DFT results

ωB97M-V//ωB97X-D3(BJ) run on gas-phase electron-impact dissociative ionization CBr3I + e⁻ → I⁺ + CBr3 + 2e⁻ finished: thermochemical threshold E_th(0 K) = 11.93 eV